First-principles data

Formula; Case; Method; Remark; Optical m* for n-type carriers [m_0]; Bare plasma energy [eV]
Sb-substituted InGaZnO4 (R3m, 25% of the Zn sublattice, 3.1×10²¹ cm⁻³); crystal with Ga and Zn in separate layers, periodic array of neutral dopants, at the undoped r2SCAN lattice, site symmetry m, no spin-orbit coupling; HSE06 on r²SCAN geometries; "this method missed its lab check; the mass is rough, as the band is strongly mixed"; 0.734; 2.40